[DFT (r2SCAN)] indium gallium oxide (amorphous, 1 In per 2 Ga), O atom (bonded to 2 In and 2 Ga at 1.87 to 2.34 Å), sample 5, generated by quenching, no defect introduced (remark: such values missed their lab check; a learned potential made the glass): nuclear quadrupole coupling constant C_Q of ¹⁷O = -2.74 MHz, electric field gradient asymmetry parameter = 0.29
[DFT (r2SCAN)] a-In–Ga–Zn–O with cation ratio In:Ga:Zn = 1:2:1, O atom (bonded to 2 In and 2 Zn at 1.96 to 2.22 Å), sample 7, generated by quenching, no defect introduced (remark: such values missed their lab check; a learned potential made the glass): nuclear quadrupole coupling constant C_Q of ¹⁷O = -1.88 MHz, electric field gradient asymmetry parameter = 0.80
[LAK on r2SCAN geometries] gallium zinc oxide (amorphous, 5 Ga per 1 Zn), O atom (bonded to 3 Ga; 3.16 Å from the defect) at an O vacancy holding one H (charge -1; as H on metal; the missing O was bonded to 2 Ga and 1 Zn; nearest metals Ga at 1.6 Å, Ga at 1.6 Å, Zn at 2.3 Å, Ga at 2.9 Å and Ga at 3.1 Å) (remark: such values missed their lab check; a learned potential made the glass; metals trap two of the electrons): nuclear quadrupole coupling constant C_Q of ¹⁷O = 4.90 MHz
[HSE06 on r2SCAN geometries] gallium zinc oxide (amorphous, 1 Ga per 1 Zn), O atom (bonded to 2 Ga and 1 Zn; 3.87 Å from the defect) at interstitial H (charge +1; as a hydroxyl; nearest metals Zn at 2.5 Å, Ga at 2.5 Å, Zn at 2.5 Å, Zn at 2.6 Å and Ga at 2.8 Å) (remark: such values missed their lab check; a learned potential made the glass; includes a lasting rearrangement of the glass): nuclear quadrupole coupling constant C_Q of ¹⁷O = 4.15 MHz
[HSE06 on r2SCAN geometries] indium zinc oxide (amorphous, 1 In per 5 Zn), O atom (bonded to 2 In and 2 Zn; 2.62 Å from the defect) at an O vacancy (charge 0; the missing O was bonded to 2 In and 2 Zn; nearest metals In at 1.5 Å, Zn at 2.0 Å, In at 2.5 Å, Zn at 2.5 Å and Zn at 3.3 Å) (remark: such values missed their lab check; a learned potential made the glass; includes a lasting rearrangement of the glass): nuclear quadrupole coupling constant C_Q of ¹⁷O = 3.59 MHz
[LAK on r2SCAN geometries] amorphous Ga2O3, O atom (bonded to 3 Ga; 3.20 Å from the defect) at an O vacancy (charge 0; the missing O was bonded to 3 Ga; nearest metals Ga at 1.4 Å, Ga at 1.7 Å, Ga at 2.3 Å, Ga at 3.0 Å and Ga at 3.6 Å) (remark: such values missed their lab check; a learned potential made the glass): nuclear quadrupole coupling constant C_Q of ¹⁷O = 4.66 MHz
[DFT (r2SCAN)] a-In–Ga–Zn–O with cation ratio In:Ga:Zn = 2:1:2, O atom (bonded to 2 In, 1 Ga and 1 Zn; 2.68 Å from the defect) at interstitial H (charge -1; as a hydroxyl; nearest metals Zn at 2.4 Å, In at 2.5 Å, Zn at 2.7 Å, In at 2.9 Å and In at 3.0 Å) (remark: such values missed their lab check; a learned potential made the glass; it may ionize in a larger cell; metals trap two of the electrons, and in HSE06 such forms are almost never as stable as charge +1): nuclear quadrupole coupling constant C_Q of ¹⁷O = 1.75 MHz, electric field gradient asymmetry parameter = 0.67
[DFT (r2SCAN)] a-In–Ga–Zn–O with cation ratio In:Ga:Zn = 3:2:1, O atom (bonded to 2 In, 1 Ga and 1 Zn at 1.83 to 2.29 Å), sample 5, generated by quenching, no defect introduced (remark: such values missed their lab check; a learned potential made the glass): nuclear quadrupole coupling constant C_Q of ¹⁷O = -3.89 MHz, electric field gradient asymmetry parameter = 0.29
[DFT (r2SCAN)] a-In–Ga–Zn–O with cation ratio In:Ga:Zn = 1:4:1, O atom (bonded to 1 In and 2 Ga; 2.97 Å from the defect) at an O vacancy (charge 0; the missing O was bonded to 3 Ga; nearest metals Ga at 1.5 Å, Ga at 1.7 Å, Ga at 2.5 Å, Ga at 3.3 Å and Ga at 3.5 Å) (remark: such values missed their lab check; a learned potential made the glass): nuclear quadrupole coupling constant C_Q of ¹⁷O = 5.20 MHz, electric field gradient asymmetry parameter = 0.65
[HSE06 on r2SCAN geometries] indium gallium oxide (amorphous, 1 In per 1 Ga), O atom (bonded to 1 In and 3 Ga at 1.91 to 2.45 Å), sample 7, generated by quenching, no defect introduced (remark: such values missed their lab check; a learned potential made the glass): nuclear quadrupole coupling constant C_Q of ¹⁷O = -3.55 MHz
[HSE06 on r2SCAN geometries] a-In–Ga–Zn–O with cation ratio In:Ga:Zn = 3:1:2, O atom (bonded to 2 In and 2 Zn; 3.32 Å from the defect) at an O vacancy (charge 0; the missing O was bonded to 3 In; nearest metals In at 1.9 Å, In at 1.9 Å, In at 2.3 Å, Zn at 3.5 Å and Zn at 3.5 Å) (remark: such values missed their lab check; a learned potential made the glass): nuclear quadrupole coupling constant C_Q of ¹⁷O = 2.74 MHz
[HSE06 on r2SCAN geometries] gallium zinc oxide (amorphous, 1 Ga per 5 Zn), O atom (bonded to 1 Ga and 2 Zn; 3.01 Å from the defect) at an O vacancy (charge 0; the missing O was bonded to 1 Ga and 2 Zn; nearest metals Zn at 1.6 Å, Zn at 1.6 Å, Ga at 1.6 Å, Zn at 3.2 Å and Zn at 3.4 Å) (remark: such values missed their lab check; a learned potential made the glass; the sign means little, as η is near 1): nuclear quadrupole coupling constant C_Q of ¹⁷O = 4.64 MHz